Calculated properties

Formula, System, Method, Remark, Result
an antiparallel bilayer of HfS2 on GaS in AbbA BaC stacking, "sites lettered from the bottom, anions in capitals, strained to a common lattice", optB86b-vdW, not checked against measurements, theoretical band gap 0.97 eV
splitting of adsorbed Si2H6 into adsorbed SiH3SiH2 and one hydrogen adatom on Si-terminated CoSi2(111) with silicon predeposited at an areal density of 16.1 atoms/nm², A = 1.12 nm², rev-vdW-DF2, not checked against measurements, reaction energy (each species adsorbed separately) -0.93 eV